DFT results

Mg6IrCu2 (P-3m1); PBEsol; softest optical mode frequency at q = 0 (negative if unstable) 57.24 cm^-1
YTa3Al8 (R3m); r²SCAN; resistivity ρ at 300 K 52.1 uOhm cm